Calculated properties

At the r²SCAN level, MnRh5B2 (manganese rhodium boride) (#71) shows a logarithmic volume derivative of the magnetic moment of 0.60 and a bulk modulus (K) of 219 GPa.
At the r²SCAN+rVV10 level, AgMg2GeSe4 (#121) shows a logarithmic volume derivative of the magnetic moment of 2.02 and a bulk modulus (K) of 49.7 GPa.
At the r²SCAN level, Cr2As (chromium arsenide) (#129) shows a logarithmic volume derivative of the magnetic moment of 0.81 and a bulk modulus (K) of 82.3 GPa.
At the r²SCAN level, Sc2Mn3Ir intermetallic (#12) shows a logarithmic volume derivative of the magnetic moment of 1.27 and a bulk modulus (K) of 99.7 GPa.